Calculated properties

| Compound | Symmetry | System | Functional | Remark | Result |
|---|---|---|---|---|---|
| YVO4 | I41/amd | Sc substituting for V, 1 in 6 | r2SCAN meta-GGA | - | total magnetization of the cell 2 μB; maximum site-projected spin moment 0.388 μB |
| Mg₂Cd₂S₂TeSe | P4/mmm | - | r2SCAN meta-GGA | - | unit cell dimension a 3.972 Å; c 5.611 Å; ρ 5.103 g/cm3; avg. NN distance r_NN 2.805 Å; average bond length from Se to its 6 closest atoms 2.808 Å; average bond length from Te to its 6 closest atoms 2.808 Å |
| MgCdSSe(110) surface | P4/mmm | 13.6 Å film | DFT (PBEsol) | - | calculated energy gap 0.00 eV |
| Mn3CrCo4Ge4 | C2/m | - | r2SCAN meta-GGA | - | density of states N(E) averaged over approximately E_F ± 0.4 eV 0.494 states/eV per atom; electron spin polarization in an energy window around E_F 3.42 %; maximum site-projected spin moment 3.604 μB; mixing energy relative to MnCoGe and CrCoGe in the P63/mmc structure 0.947 meV atom⁻¹ |
| Hf₆CoGa₂ | P6̄2m | Mo_Hf (13-fold site), 16.7% Mo | HSE06 hybrid DFT | - | density of states N(E) averaged over approximately E_F ± 0.4 eV 0.718 states/eV per atom |
| Mn2Rh3Ge | - | (010) film, about 13 Å thick (on the ordered crystal's own axes), with Fe for the outermost Mn | r2SCAN meta-GGA | - | workfunction 4.75 eV |
| Y₃C₂(112̄0) surface | R3̄m | 3.6 Å film | SevenNet-l3i5 (machine-learned potential) | - | surface energy 1.17 J m⁻² |
| CdGa₄O₇ | C2/c | Ni_Ga (site 2 of 2), 1 in 8 | DFT-LDA | - | total magnetization of the cell 3.001 μB; maximum site-projected spin moment 1.799 μB |
| Ru₃Pd₃Al₂Ga₄ | C2/m | - | PET-OMAD-S (machine-learned potential) | - | isotropic aggregate V_S 2.831 km/s; Debye temperature Θ_D from the average sound velocity 394.3 K |
| Ba₃MoO₆ | R3̄ | W_Mo (site 2 of 2), 1 in 4 | DD-r2SCANH | - | calculated largest gap near E_F 4.765 eV; calculated electronic gap between occupied and empty levels 4.765 eV |
| HfTi5Rh8In2 | P2/m | - | r2SCAN meta-GGA | - | formation energy per atom -0.80 eV per atom |
| brannerite UTi₂O₆(010) surface | - | 5.6 Å film | PBEsol+U+SOC | doubtful | workfunction 3.54 eV |
| Cd₂Hg₃STe₄ | Cm | V_Hg[0] (site 3 of 3), 30-atom cell | HSE06 hybrid DFT | - | calculated largest gap near E_F 0.495 eV; calculated electronic gap between occupied and empty levels 0.000 eV |
| Na₂PdH₄ | I4/mmm | V_Na[0], 28-atom cell | DFT-LDA | - | calculated largest gap near E_F 2.384 eV; calculated electronic gap between occupied and empty levels 0.000 eV |
| Sn₂HgBi₂(100) surface | P1̄ | 8.8 Å film | DFT (PBEsol) | - | workfunction 4.30 eV |
| tantalum monoxide | Pm3̄m | - | HSE06 hybrid DFT | - | density of states N(E) averaged over approximately E_F ± 0.2 eV 0.203 states/eV per atom |
| YTlSSe | P6₃mc | - | SevenNet-0 (machine-learned potential) | - | elastic constant C44 13.70 GPa; VRH Poisson's ratio 0.312; polycrystalline longitudinal sound velocity 3.245 km/s; isotropic aggregate V_S 1.697 km/s; Debye temperature Θ_D from the average sound velocity 185.8 K |
| Y₂H₂ClI₃ | P3m1 | I_Cl[0], 32-atom cell | HISS | - | calculated largest gap near E_F 4.230 eV; calculated electronic gap between occupied and empty levels 4.230 eV |
| Ti₃MoRuCo | P4mm | - | WC | - | density of states N(E) averaged over approximately E_F ± 0.4 eV 0.800 states/eV per atom |
| Ti₆C₃O₂(110) surface | C2/m | 8.7 Å film | r2SCAN meta-GGA | - | workfunction 3.19 eV |
| B₅P₃AsSb | R3m | S_P (site 3 of 3), 1 in 12 | HSE06 hybrid DFT | - | calculated electronic gap between occupied and empty levels 0.000 eV |
| TlHgInBr5Cl | P1 | - | SevenNet-l3i5 (machine-learned potential) | doubtful: the cell and its end members may not have kept one structure | mixing energy relative to TlHgInCl₆ and TlHgInBr₆ in the P312 structure -4.790 meV atom⁻¹ |
| SnSi₄C | Cm | V_Sn[0] (next to 4 Si), 36-atom cell | r2SCAN meta-GGA | - | average outward displacement of the defect's nearest neighbors -0.349 Å; maximum host-atom displacement 0.614 Å |
| Ta₂VW₃ | P4/mmm | - | HSE06 hybrid DFT | - | calculated energy gap 0.00 eV |
| Ba₂LaFeO₆ | Fm3̄m | V_O[0], 30-atom cell | r2SCAN meta-GGA | not the ground state | total magnetization of the cell 9 μB; maximum site-projected spin moment 3.114 μB |
| Fe₂Pt(001) surface | I4₁/amd | 22.6 Å film | DFT (PBEsol) | - | density of states N(E) averaged over approximately E_F ± 0.2 eV 0.992 states/eV per atom; electron spin polarization in an energy window around E_F -43.48 %; maximum site-projected spin moment 2.918 μB |
| Sc₅IrPt₄ | P4/mmm | V_Ir[0], 40-atom cell, from the pure elements | r2SCAN meta-GGA | - | ΔE_f 1.97 eV |
| TeS | P1 | Br_S (site 1 of 3), 16.7% Br | r2SCAN+D3(BJ) | - | unit cell dimension a 4.052 Å; length of lattice vector b 4.645 Å; c 10.49 Å; mean dopant–neighbour distance over the 2 closest atoms 2.973 Å; relative variation of the volume per atom 5.872 % |
| Ta8Sn | I4/mmm | (110) surface, 20.8 Å film | DFT-LDA | doubtful: it includes the strain energy of another functional's geometry | surface energy 3.31 J m⁻² |
| Mg₄SiGeO₈ | Pmc2₁ | - | SevenNet-0 (machine-learned potential) | - | formation energy per atom -2.61 eV per atom |
| LiMgRh₂Zn₂ | P1 | - | HSE12+SOC | - | calculated energy gap 0.00 eV |
| RaBe₂P₂ | I4/mmm | - | DFT (PBEsol) | - | mean atomic volume 18.2 Å³/atom |